DFT results

t-Hf0.5Zr0.5O2:Er (P42/nmc) with 6.25% Er on the cation sublattice and 1.56% charge-compensating V_O on the O sublattice (in-plane lattice fixed to the polar phase's (111) plane at +2% biaxial strain, most stable orientation of this phase, one Hf15Zr15Er2O63 special quasirandom structure) was studied in r2SCAN+rVV10 (remark: the tetragonal cell is distorted, and is tetragonal only on average), where its effective coordination of Er atoms equals 7.3, its average length of bonds to Er equals 2.313 Å, its effective coordination of Hf atoms equals 6.3, its average length of bonds to Hf equals 2.126 Å, its effective coordination of Zr atoms equals 6.5 and its average length of bonds to Zr equals 2.150 Å. Within ωB97X-D3(BJ), gaseous Ir(PF3)3⁺ (singlet, cation of: tris(trifluorophosphine)iridium) is found to have a shortest Ir–P bond length (central atom to ligand) of 2.110 Å, a center-to-ligand d_max(Ir–P) of 2.279 Å, a minimum P-Ir-P angle of 90 ° and a θ_max(P–Ir–P) of 177 °. Within transition-state theory on r2SCAN+rVV10, WF6 adsorbed on a full inhibitor layer of acetic acid (bound by AcOH + OH* → C2H3O2* + H2O; 3.4 per nm²), less one molecule per cell, on amorphous SiO2 with 4.1 OH per nm² (1.45 nm² cell) (remark: not checked against measurements; one patch of a glass that a learned potential made; the slab has a lower form; with estimated vibrations) is found to have a lg(k_des/s⁻¹), molecular desorption, T = 250 °C of 13.0. the gas-phase ion-pair formation e⁻ + AlHMe2 → AlHMe⁺ + CH3⁻ + e⁻ was studied in PBE0-D3(BJ)//ωB97X-D3(BJ) (remark: not checked against measurements), where its 0 K thermochemical threshold energy equals 10.12 eV. Within r2SCAN+rVV10, a ferroelectric o-phase (Pca21) Hf0.5Zr0.5O2 (001) layer between two grounded Mo (110) contacts (8 cation planes thick, ordered alloy, bcc Mo strained to fit the film, abrupt single-domain model, polarization counted from cubic fluorite, with Al in place of all the outermost cations and 1/2 O removed for each outermost cation at its top interface, polarized toward the top interface, at the interface that the polarization points away from) (remark: not checked against measurements) is found to have a N_contacts/A for Hf(film)–Mo(electrode) of 12.6 per nm², a minimum d(Hf–Mo) across the interface (film Hf, electrode Mo) of 2.94 Å and an avg. contact length, film Hf to electrode Mo of 3.40 Å. the Cr + In system (two neutral atoms in free space) (interaction energy as a fraction of the bare internuclear repulsion, lowest state identified) was studied in scalar-relativistic r2SCAN (remark: not checked against measurements), where its V(r)/[Z₁Z₂e²/(4πε₀r)] at a separation of 1.2 Å equals 0.00484, its V(r)/[Z₁Z₂e²/(4πε₀r)] at a separation of 1.3 Å equals 0.00348, its V(r)/[Z₁Z₂e²/(4πε₀r)] at a separation of 1.4 Å equals 0.00249, its V(r)/[Z₁Z₂e²/(4πε₀r)] at a separation of 1.5 Å equals 0.00178, its V(r)/[Z₁Z₂e²/(4πε₀r)] at a separation of 1.6 Å equals 0.00127 and its V(r)/[Z₁Z₂e²/(4πε₀r)] at a separation of 1.8 Å equals 0.000592. wurtzite Al0.75Sc0.25N doped with Zr (6.25% of cation sites), charge-compensated by cation vacancies (2.08% of cation sites) ((0001) layer biaxially strained by +3%, one Al32Sc12Zr3N48 quasirandom cell, no configurational averaging) was studied in DFT-LDA (remark: the same calculation in r2SCAN+rVV10 missed its lab check), where its high-frequency relative permittivity ε_∞ perpendicular to c equals 5.53 and its ε_∞ parallel to c equals 6.02. eta2-CuAl (r2SCAN-relaxed structure, b < c < a) was studied in PBEsol + Boltzmann transport with a constant mean free path (remark: the same calculation in r2SCAN missed its lab check), where its Hall carrier concentration n_H at 295 K (from the magnitude of the mean R_H) equals 4.94 ×10²² cm⁻³ and its ratio of Hall mobility to mean free path (in nm) at 295 K equals 1.05 cm²/Vs. Within rev-vdW-DF2 on r2SCAN+rVV10 geometries, the reaction Si-C + HBr → Si-Br + H-C of one molecule with one Si-C bond in a-SiCN:H with 39 at.% H (modeled as Si36N22C28H54) (at a 1.91 Å scissile bond chosen as representative, where the attacked silicon has 1 N and 3 C ligands and the leaving carbon binds 4 Si, its other bonds at 99°, 102° and 108° to this one) (remark: the same calculation in r2SCAN+rVV10 missed its lab check on reaction energies; the glass is a bond-switching model; the molecule splits at another bond first) is found to have a reaction energy ΔE referenced to the isolated molecule and the bare glass, negative if favorable of 0.38 eV. An In atom (neighbours O at 2.13, 2.17, 2.17, 2.18, 2.21 and 2.31 Å; nearest metal Zn at 3.01 Å; 3.83 Å from the defect) at interstitial H (charge 0; as H on metal; nearest metals Zn at 1.7 Å, Zn at 2.0 Å, Ga at 2.6 Å, Ga at 3.3 Å and In at 3.3 Å) in amorphous oxide with a metal composition of In:Ga:Zn = 1:1:2 was studied in r2SCAN meta-GGA (remark: a learned potential made the glass; the structure isn't a minimum in HSE06; this method's Ga and In couplings were 30 to 70% too small in two measured radicals; the isotropic part lacks core polarization; this form is never the stable one in HSE06), where its ¹¹⁵In hyperfine tensor average (A_xx + A_yy + A_zz)/3 equals -86.4 MHz, its ¹¹⁵In hyperfine coupling tensor principal component (smallest in magnitude) equals -85.1 MHz, its principal ¹¹⁵In hyperfine coupling constant of intermediate magnitude equals -86.2 MHz and its largest-magnitude principal value of the ¹¹⁵In hyperfine tensor equals -87.7 MHz. Within ωB97X-D3(BJ), gaseous TiCpBr2⁻ (triplet, anion of: dibromo(cyclopentadienyl)titanium) is found to have a q_Hirshfeld(Ti) of 0.14 e, a Hirshfeld charge on the Cp ligand of -0.32 e, a Hirshfeld (stockholder) charge of each Br atom of -0.41 e, an unpaired spin population on titanium from Hirshfeld analysis of 1.73, an integrated spin density on the cyclopentadienyl moiety (Hirshfeld partitioning) of 0.18 and a Hirshfeld spin density on each bromine atom of 0.05. the elementary step CHCHO* + * → HCO* + CH* on Ru(10-11) was studied in rev-vdW-DF2 (remark: this method missed its lab check), where its forward activation barrier from the adsorbed reactant equals 0.65 eV. A Ga atom (bonded to 4 O at 1.81 to 1.86 Å) in InGaZnO4 with an amorphous structure (quenched, defect-free, sample ID 7) was studied in r2SCAN with semicore states (remark: such values missed their lab check; a learned potential made the glass), where its C_Q (e²qQ/h) of ⁷¹Ga equals -13.4 MHz. the Si–N scission reaction between F⁻ and a water-solvated silicon nitride cluster (Si(NHSiH3)(NH2)2-NHSiH3) (3 extra explicit H2O, [etchant] = 1 M, associative pathway) was studied in ωB97M-V/C-PCM//B3LYP-D4 (remark: this method missed its lab check), where its Gibbs free energy of the reactant complex relative to the separated reactants at 25 °C equals 32.1 kJ/mol, its relative Gibbs energy of TS1 (Si-F formation, 25 °C, separated reactants taken as zero) equals 56.0 kJ/mol, its Gibbs free energy at 25 °C of adduct intermediate Int1 referenced to the infinitely separated reactants equals 40.3 kJ/mol, its relative Gibbs energy of the adduct INT2 (25 °C, separated reactants as zero) equals 72.4 kJ/mol, its free energy of the third transition state (Si-N bond breaking) with respect to the isolated reactants at 25 °C equals 81.9 kJ/mol and its ΔG_PC relative to isolated reactants (T = 25 °C) equals 9.3 kJ/mol. O-substituted GaN (P63mc, N-site dopant fraction 2.78%, dopant concentration 1.2×10²¹ cm⁻³) (periodically repeated neutral dopants, lattice constants fixed at the undoped r2SCAN values, no SOC) was studied in LAK on r2SCAN geometries (remark: the same calculation in HSE06 missed its lab check), where its rigid-band blue shift of the absorption edge of the undoped host at the same electron density equals 1.488 eV, its rigid-band electron optical effective mass of the undoped host at equal carrier density equals 0.460 m0 and its unscreened plasma frequency ħω_p (rigid-band model of the undoped host, same electron density) equals 1.91 eV. Within ωB97M-V/C-PCM//B3LYP-D4, the aqueous reaction HF + H15FSi10 (SMILES F[SiH]1[SiH]2[SiH2][SiH]3[SiH2][SiH]([SiH2]2)[SiH2][SiH]1[SiH2]3) → H16F2Si10 (SMILES F[SiH](F)[SiH]1[SiH2][SiH]2[SiH2][SiH2][SiH2][SiH]([SiH2]2)[SiH2]1) (undissociated molecules at 1 mol/L in pure water, no explicit solvent) (remark: checked against only a few measurements) is found to have a reaction Gibbs energy Δ_rG at 25 °C of -90.4 kJ/mol. Within RPBE//rev-vdW-DF2, the reaction cyclo[CCCHCHCHCH]* → cyclo[CCCCHCHCH]* + H* on Rh(211) (remark: not checked against measurements) is found to have a surface reaction energy ΔE, each adsorbate in its own cell of 0.07 eV. anatase-type TiO2 with Ti-site co-doping by 1 Bi and 1 Ta per 8 formula units (energetically preferred among sampled configurations, mechanically free, P1 structure) was studied in r2SCAN+rVV10 (remark: not checked against measurements), where its mean Ti–X distance (X = bonded atom) equals 1.937 Å, its shortest nearest-neighbour bond length at Ti sites equals 1.765 Å, its Ti-site ECoN equals 5.6, its largest deviation of Ti from its ideal lattice site equals 0.36 Å, its mean Bi–X distance (X = bonded atom) equals 2.291 Å and its shortest nearest-neighbour bond length at Bi sites equals 2.203 Å. Within r2SCAN meta-GGA, Be on Al's site next to a vacancy of Al in wurtzite AlN (P63mc) (net spin 1 μB at charge -1 and 0 μB at charge -2) (remark: the spin is unsure; may be a broken-symmetry spin state; the pair isn't bound at some charges; such barriers missed their lab check, and real ones can be far lower) is found to have a Marcus activation energy for hole capture by the defect in charge state -2 of 0.85 eV. Within r2SCAN + T-matrix, O on C's site in 4H-SiC (P63mc) (4H polytype, hexagonal (h) C site, charge +2) (remark: not checked against measurements; the defect's scattering is probably a little low; a weak resonance can come from the cell's size) is found to have a resonant frequency of phonon–defect scattering of 5.6 THz. Mn incorporated on the In sublattice in c-In2O3 (charge 0, spin 2, on the In site with 6 O at a mean 2.19 Å, about C2 symmetry, nucleus: In with 6 O at 2.14 to 2.20 Å, 3.39 Å from the atom with the most spin, mean of 2 alike) was studied in r2SCAN on HSE06 geometries, where its ¹¹⁵In nuclear quadrupole coupling constant equals 146 MHz and its atomic spin population (Voronoi partitioning) equals 0.003 electrons. Within optB88-vdW//rev-vdW-DF2, the reaction (Cp)* → cyclo[CCHCHCHCH]* + H* on Al/Sc-terminated Al3Sc(111) (remark: not checked against measurements) is found to have a surface reaction energy ΔE, each adsorbate in its own cell of 0.10 eV. Pca2_1 ZrO2:(Al,Y) with 3.12% Al and 3.12% Y on the cation sublattice and 1.56% charge-compensating V_O on the O sublattice (stress-free, one Zr30AlYO63 SQS, monodomain, 1 = long axis, 3 = polarization direction with fluorite as the nonpolar reference) was studied in HSE06 hybrid DFT (remark: not checked against measurements), where its e33 equals -1.39 C m⁻², its e31 equals -2.00 C m⁻², its e32 equals -1.66 C m⁻², its e15 equals -0.29 C m⁻² and its e24 equals 0.70 C m⁻². Within RPBE ΔSCF on r2SCAN+rVV10 geometries, a C atom (bonded to 2 H, N and C; one of 2 alike) of gaseous (diethylamino)trimethylsilane (SiMe3(NEt2)) (molecule in vacuo) is found to have a C 1s XPS binding energy on the vacuum scale with single-line experimental calibration of 291.01 eV and a C 1s XPS peak shift in binding energy, referenced to C with 4 bonded H neighbours in CH4 vapour of 0.17 eV. Interstitial Ta in B1 N1 (F-43m, #216) was studied in DD-RSH-CAM, where its d_min(Ta–N), q = +3 equals 1.83 Å and its d_min(Ta–B), q = -1 equals 1.91 Å. Within RPBE//r2SCAN+rVV10, the etch reaction LaF3(s) + 3 C2H6(g) → La(C2H5)3(g) + 3 HF(g) of periodic bulk crystal of LaF3 (P-3c1) (remark: only r2SCAN+rVV10 has a lab check's verdict) is found to have an overall reaction energy per atom removed of 10.85 eV. Within harmonic transition-state theory on RPBE//rev-vdW-DF2, the reaction AlHBr* → AlBr* + H* on W(110) is found to have a log10 k_f(200 °C) in s⁻¹ of 6.2, a log10 k_f(300 °C) in s⁻¹ of 7.4, a log10 k_f(400 °C) in s⁻¹ of 8.3 and a lg(k_rev/s⁻¹) at 300 °C, site-normalised, unit coverages of 6.0. Within scalar-relativistic Hartree-Fock, the Sb + Re system (two neutral atoms in free space) (zero of energy at infinitely separated atoms, lowest electronic state obtained) (remark: not checked against measurements) is found to have an interaction energy ΔE_int at 0.4 Å of 8351.8 eV, an interaction energy ΔE_int at 0.45 Å of 5780.2 eV, an interaction energy ΔE_int at 0.5 Å of 4133.2 eV, an interaction energy ΔE_int at 0.6 Å of 2269.4 eV, an interaction energy ΔE_int at 0.7 Å of 1303.9 eV and an interaction energy ΔE_int at 0.8 Å of 771.4 eV. Within B2GP-PLYP-D3(BJ)//ωB97X-D3(BJ), dissociative ionization of gaseous SnF2 into SnF + F⁺ + 2 e⁻ by electron impact (remark: not checked against measurements) is found to have a 0 K thermochemical threshold energy of 22.58 eV. Cl at the Σ27(115)[1-10] STGB in fcc Cu (area per solute atom of 1.00 nm²) was studied in DFT (PBEsol) (remark: only its sign in r2SCAN was checked against measurements), where its free-surface minus interface segregation energy per solute atom (Rice-Wang, negative = embrittling), with the most stable site on either fracture surface equals -3.45 eV. near-interface oxygen vacancy in a-HfO2/a-In3GaZn2O8 (d = 2.8 Å from interface 2 into a-In3GaZn2O8, first shell 3 In / 1 Zn) was studied in HSE06 hybrid DFT (remark: one site in one model; a lower structure may be missing; this method missed its lab check), where its effective U for charge state +1 equals -0.18 eV. Within RPBE//rev-vdW-DF2, the reaction AlClF2* → AlClF* + F* on Al/Rh-terminated RhAl(110) (remark: this method puts whole depositions too far uphill) is found to have a surface reaction energy ΔE, each adsorbate in its own cell of 0.38 eV.